Calculated properties

[DFT (r2SCAN)] AcNiGe (actinium nickel germanide) [I4₁md], (112) surface plane (remark: on the Ni side of (112), nearest to Ni): dissociative chemisorption energy of CH₄ with fragments on neighbouring sites at the r²SCAN level = -0.04 eV
[DFT (r2SCAN)] zinc-blende indium arsenide(110) (remark: on (110), nearest to As and In): dissociative chemisorption energy of CH₄ with fragments on neighbouring sites at the r²SCAN level = 0.61 eV
[DFT (r2SCAN)] Sr₁₀Al₄Si₆O(001) [Immm] (remark: on (001), C next to Sr, H to Si): dissociative chemisorption energy of CH₄ with fragments on neighbouring sites at the r²SCAN level = 0.55 eV
[DFT (r2SCAN)] LaBe2Ge2 [I4/mmm], (001) surface (remark: on (001), C next to La, H to Ge): dissociative chemisorption energy of CH₄ with fragments on neighbouring sites at the r²SCAN level = 0.28 eV
[DFT (r2SCAN)] Cu4Si [P213], (110) surface (remark: on (110), C next to Si, H to Cu): dissociative chemisorption energy of CH₄ with fragments on neighbouring sites at the r²SCAN level = 0.10 eV
[DFT (r2SCAN)] lanthanum magnesium titanate(010) [P2₁/c] (remark: on (010), C next to La and Mg, H to O): dissociative chemisorption energy of CH₄ with fragments on neighbouring sites at the r²SCAN level = 0.37 eV
[DFT (r2SCAN)] Pd2Th5O12 [Cmmm], (001) surface (remark: on (001), C next to Pd, H to O): dissociative chemisorption energy of CH₄ with fragments on neighbouring sites at the r²SCAN level = 0.62 eV
[DFT (r2SCAN)] AlVO3 [R-3], (01-12) surface (remark: on (01−12), C next to V, H to O): dissociative chemisorption energy of CH₄ with fragments on neighbouring sites at the r²SCAN level = 0.44 eV
[DFT (r2SCAN)] Sr2Ge [Fm-3m], (111) surface (remark: on (111), C next to Sr, H to Ge): dissociative chemisorption energy of CH₄ with fragments on neighbouring sites at the r²SCAN level = 0.59 eV
[DFT (r2SCAN)] intermetallic YScRu₂(311) [Fm3̄m] (remark: on (311), C next to Ru and Y, H to Ru, Sc and Y): dissociative chemisorption energy of CH₄ with fragments on neighbouring sites at the r²SCAN level = -0.99 eV
[DFT (r2SCAN)] intermetallic Y₅Sn₃(0001) [P6₃/mcm] (remark: on (0001), next to Y): dissociative chemisorption energy of CH₄ with fragments on neighbouring sites at the r²SCAN level = -1.51 eV
[DFT (r2SCAN)] Mg2RhCu3 [R-3m], (0001) surface (remark: on the Mg side of (0001), C next to Mg and Rh, H to Rh): dissociative chemisorption energy of CH₄ with fragments on neighbouring sites at the r²SCAN level = 0.15 eV
[DFT (r2SCAN)] ScCoSi (scandium cobalt silicide) [Pnma], (101) surface plane (remark: on (101), nearest to Co): dissociative chemisorption energy of CH₄ with fragments on neighbouring sites at the r²SCAN level = -0.50 eV
[DFT (r2SCAN)] intermetallic Ni₆IrZn₃Ga₂(001) [P1] (remark: on the NiIrZn2 side of (001), C next to Ir, H to Ir and Ni): dissociative chemisorption energy of CH₄ with fragments on neighbouring sites at the r²SCAN level = -0.16 eV
[DFT (r2SCAN)] LaMnSi (lanthanum manganese silicide) [P4/nmm], (001) surface plane (remark: on (001), nearest to La and Si): dissociative chemisorption energy of CH₄ with fragments on neighbouring sites at the r²SCAN level = 0.30 eV
[DFT (r2SCAN)] LaIr₂B₂ (lanthanum iridium boride) [Fddd], (111) surface plane (remark: on (111), nearest to Ir and La): dissociative chemisorption energy of CH₄ with fragments on neighbouring sites at the r²SCAN level = 0.03 eV